Computed values

transition-state theory on PBE0-D3(BJ) with Lindemann falloff predicts that the gas-phase reaction SiCl3OCH(CH2N(CH3)2)(CH3) → CH3N(CH3)CH2C(CH3)O + SiHCl3 (remark: the same calculation in ωB97M-V missed its lab check on main-group rates) has a log₁₀ of the unimolecular rate constant k$_{uni}$ (s⁻¹) at 300 °C in 100 Pa of N$_{2}$ of -9.5. BEEF-vdW + harmonic transition-state theory on rescaled rev-vdW-DF2 geometries and vibrations predicts that indiffusion of atomic hydrogen at the aluminum/scandium-terminated Al$_{3}$Sc(111) surface (the most weakly bound atom of an adsorbed layer of 10.3 H atoms/nm² (9 per cell), with the others left on the surface, from its most stable site up to 2.15 Å deep to that 2.15 to 4.3 Å deep, no tunneling) (remark: not checked against measurements) has a base-10 logarithm of the rate constant in s⁻¹ at 200 °C of 7.5, a base-10 logarithm of the rate constant in s⁻¹ at 300 °C of 8.5 and a base-10 logarithm of the rate constant in s⁻¹ at 400 °C of 9.3. rev-vdW-DF2 + harmonic transition-state theory gives outward diffusion of O at the Ru(0001) surface (the most weakly bound atom of an adsorbed layer of 5.2 O atoms/nm² (3 per cell), with the others left on the surface, from its most stable site up to 2.15 Å deep to that on the surface) (remark: not checked against measurements) a base-10 logarithm of the rate constant in s⁻¹ at 200 °C of 5.1, a base-10 logarithm of the rate constant in s⁻¹ at 300 °C of 6.5 and a base-10 logarithm of the rate constant in s⁻¹ at 400 °C of 7.5. RPBE + harmonic transition-state theory on rescaled rev-vdW-DF2 geometries and vibrations gives outward F diffusion at TaSi$_{2}$(10-12) (Si-terminated) (initial state: most stable subsurface site down to 2.15 Å, final state: most stable surface site, 1.0 F atoms nm⁻²) (remark: not checked against measurements; a host atom moved far off its site) a base-10 logarithm of the rate constant in s⁻¹ at 200 °C of 11.2, a base-10 logarithm of the rate constant in s⁻¹ at 300 °C of 11.5 and a base-10 logarithm of the rate constant in s⁻¹ at 400 °C of 11.7. RPBE + harmonic transition-state theory on rescaled rev-vdW-DF2 geometries and vibrations predicts that H out-diffusion at the Rh(100) surface (H_sub → H_ads without quantum tunneling, 1.7 atoms nm⁻², minimum-energy sites, subsurface site taken within the first 2.15 Å) has a base-10 logarithm of the rate constant in s⁻¹ at 200 °C of 9.4, a base-10 logarithm of the rate constant in s⁻¹ at 300 °C of 10.0 and a base-10 logarithm of the rate constant in s⁻¹ at 400 °C of 10.4. BEEF-vdW + harmonic transition-state theory on rescaled rev-vdW-DF2 geometries and vibrations predicts that H out-diffusion at the Ir(100) surface (H coverage 1.7 atoms/nm², from the most stable site at 2.15–4.3 Å depth to the most stable subsurface site up to 2.15 Å deep, tunneling neglected) (remark: the real surface reconstructs, unlike this one) has a base-10 logarithm of the rate constant in s⁻¹ at 200 °C of 6.9, a base-10 logarithm of the rate constant in s⁻¹ at 300 °C of 7.9 and a base-10 logarithm of the rate constant in s⁻¹ at 400 °C of 8.5. transition-state theory on ωB97M(2)//PBE0-D3(BJ) with Lindemann falloff predicts that the gas-phase reaction SiH2F2 → SiHF + HF (remark: the same calculation in ωB97M-V missed its lab check on main-group rates) has a log₁₀ of the unimolecular rate constant k$_{uni}$ (s⁻¹) at 300 °C in 100 Pa of N$_{2}$ of -20.4. transition-state theory on r²SCAN+rVV10 predicts that the reaction Ta-O + NH3 → Ta-NH2 + H-O of one molecule with one Ta-O bond in a-Ta$_{2}$O$_{5}$ (single typical site: bond length 2.13 Å, Ta under attack with 6 O neighbors, departing O with 3 Ta neighbors and angles to the bond of 98° and 147°) (remark: not checked against measurements; a learned potential made the glass; may be several orders of magnitude too high; the search is unsure in glasses with a metal; rough, as the saddle's unstable mode wasn't resolved; the attacked bond doesn't fully break; no tunnelling or back reaction) has a log10 rate coefficient (s⁻¹, molecule already at the bond, 25 °C) of -10.3 and a log10 of the reaction rate per bond in s⁻¹ at 25 °C, in equilibrium with the gas at 1 bar of -23.1. r²SCAN+rVV10 + harmonic transition-state theory on rescaled rev-vdW-DF2 geometries and vibrations gives S out-diffusion at the Ni/Si-terminated NiSi(111) surface (axes b < a < c, 1.3 S atoms/nm², from its most stable site up to 2.15 Å deep to that on the surface) (remark: not checked against measurements; a whole plane shifted sideways, so it may depend on the slab's size; metastable, as a structure with a displaced host atom lies over 1 eV lower; rough, as the saddle is mainly a motion of other atoms; the saddle leads to a state with a displaced host atom; almost no barrier, so only a formal rate) a base-10 logarithm of the rate constant in s⁻¹ at 200 °C of 13.0, a base-10 logarithm of the rate constant in s⁻¹ at 300 °C of 13.1 and a base-10 logarithm of the rate constant in s⁻¹ at 400 °C of 13.1. transition-state theory on ωB97M-V//PBE0-D3(BJ) with Lindemann falloff gives the gas-phase reaction Al(dmap)(CH3)2 → Al(CH3N(CH3)CHCH(CH3)O)(CH3) + CH4 (dmap: 1-dimethylamino-2-propoxide) (remark: this method missed its lab check on main-group rates) a log₁₀ of the unimolecular rate constant k$_{uni}$ (s⁻¹) at 300 °C in 100 Pa of N$_{2}$ of -11.1. BEEF-vdW + harmonic transition-state theory on rescaled rev-vdW-DF2 geometries and vibrations gives B out-diffusion at the Al/Ni-terminated NiAl(110) surface (1.4 B atoms/nm², from the lowest-energy site at a depth of 2.15–4.3 Å to the lowest-energy site within 2.15 Å below the surface) (remark: not checked against measurements; a whole plane shifted sideways, so it may depend on the slab's size) a base-10 logarithm of the rate constant in s⁻¹ at 200 °C of 12.3, a base-10 logarithm of the rate constant in s⁻¹ at 300 °C of 12.4 and a base-10 logarithm of the rate constant in s⁻¹ at 400 °C of 12.5. transition-state theory on ωB97M(2)//PBE0-D3(BJ) with Lindemann falloff predicts that the gas-phase reaction SiH3N(C(CH3)(NCH(CH3)2))(CH(CH3)2) → SiHN(C(CH3)(NCH(CH3)2))(CH(CH3)2) + H2 (remark: the same calculation in ωB97M-V missed its lab check on main-group rates) has a log₁₀ of the unimolecular rate constant k$_{uni}$ (s⁻¹) at 300 °C in 100 Pa of N$_{2}$ of -8.7.